First-principles data

VCrRuGa (F-43m)
functional: r²SCAN
mean atomic volume: 13.4 A^3/atom

Fr2SnS4 (C2/m)
functional: r2SCAN+rVV10
mean atomic volume: 35.0 A^3/atom

CeEu2B2N4 (Immm)
functional: r²SCAN
mean atomic volume: 13.1 A^3/atom

CdGe(PO₄)₂ (C2/m)
functional: r²SCAN
mean atomic volume: 11.4 A^3/atom

Ba2Au6Si3 (P-62m)
functional: r²SCAN
mean atomic volume: 22.2 A^3/atom

La₂Rh₃ZnAs₄ (P-4m2)
functional: r²SCAN
mean atomic volume: 18.9 A^3/atom

PuTi2O6 (C2/m)
functional: r²SCAN
mean atomic volume: 12.3 A^3/atom

MgFeP₄O₁₂ (C2/c)
functional: r2SCAN+U
mean atomic volume: 12.0 A^3/atom